- initially bare α-Al2O3(0001), then modified (added HCl: 0.7 per nm²), recoil ejection of Cl from the surface, kick along the outward normal to the Cl atom, which has 1 Cl-Al bond to the surface and is outermost, 1.37 nm² cell at 0 K: PBEsol on r²SCAN geometries (remark: not checked against measurements) frozen-atom removal energy (to take neutral Cl far away with every atom frozen) 5.69 eV